DFT results

Al₀.₂₅Ga₀.₇₅N/Si₃N₄ heterostructure formed on the polar surfaces of Al₀.₂₅Ga₀.₇₅N, N atom (bonded to 2 Al at 1.84 to 1.96 Å and 2 Ga at 1.90 to 1.91 Å; 4.6 Å from the defect's centre; 1.3 Å into the Al0.25Ga0.75N from the interface at the N face (000-1) of Al0.25Ga0.75N) at an N vacancy (charge +2; spin moment 1 μB; 5.8 Å into the Al0.25Ga0.75N from the interface at the N face (000-1) of Al0.25Ga0.75N) in a stack
functional: PBEsol ΔSCF on HSE06 geometries
remark: atoms' shifts narrowly missed their lab check; one small model of the interface; the mean of any spin-split line
change in the same atom's N 1s binding energy on introducing the defect: 1.43 eV